Calculated properties

Compound & Symmetry & System & Theory & Remark & Result \\
\hline
Sr2YCu3O6 & P4/mmm & - & DFT-PBEsol & - & density of states within about 0.4 eV of the Fermi energy 0.268 states/eV per atom; Voigt–Reuss–Hill shear modulus 46.05 GPa; Hill-averaged Young's modulus 122.4 GPa; elastic modulus C11 252.4 GPa; elastic modulus C12 104.4 GPa; elastic modulus C13 53.46 GPa \\
cubic Sc$_{2}$Ir$_{2}$O$_{7}$ & Fd$\bar{3}$m & bismuth replacing iridium, on 1 of 8 sublattice sites & DFT-r2SCAN & - & density of states within about 0.4 eV of the Fermi energy 0.359 states/eV per atom \\
SrMgIrGe2 & I-4m2 & - & vdW-DF2 & - & density of states within about 0.4 eV of the Fermi energy 0.553 states/eV per atom \\
CuF3 & Im-3 & neutral fluorine self-interstitial (F_i), 32-atom supercell & DFT-HSE06 & doubtful: the cells may be in different spin or electronic states, so their differences needn't come from the stated change & density of states within about 0.4 eV of the Fermi energy 0.272 states/eV per atom \\
Ti8Al2C3N3 & P-3m1 & oxygen-on-nitrogen substitution (O_N) (site 2 of 2), 16.7% O doping & DFT-PBEsol & - & density of states within about 0.4 eV of the Fermi energy 0.359 states/eV per atom \\
Ge3Si8C & Cm & neutral germanium vacancy (V_Ge) (next to 1 C), 36-atom supercell & r2SCAN+SOC & - & density of states within about 0.4 eV of the Fermi energy 0.153 states/eV per atom \\
BaYCu2Ge2 & P-3m1 & neutral Ba-on-Y antisite, 24-atom cell & DFT-HSE06 & - & density of states within about 0.4 eV of the Fermi energy 0.453 states/eV per atom \\
Ca8As5S & I-4 & aluminum-on-arsenic substitution (Al_As) (site 2 of 2), substitution level 1/10 & DFT (LDA) & - & density of states within about 0.4 eV of the Fermi energy 0.092 states/eV per atom \\